Simulation summary

An In atom (with a share of the trapped electrons; neighbours O at 2.19, 2.45 and 2.45 Å; nearest metal Ga at 2.81 Å; 2.55 Å from the defect) at an O vacancy holding one H (charge -1; as H on metal; the missing O was bonded to 1 Ga and 2 Zn; nearest metals Ga at 1.8 Å, Zn at 2.1 Å, In at 2.5 Å, Zn at 3.0 Å and Zn at 3.4 Å) in amorphous-phase InGaZnO₄ was studied in LAK ΔSCF on r2SCAN geometries (remark: not checked against measurements; a learned potential made the glass; metals trap two of the electrons, and in HSE06 such forms are almost never as stable as charge +1; includes a lasting rearrangement of the glass; without the cell's charged background, about 0.2 eV higher per unit of positive charge), where its ΔEB(In 3d) with respect to the pristine-film In average equals 0.44 eV.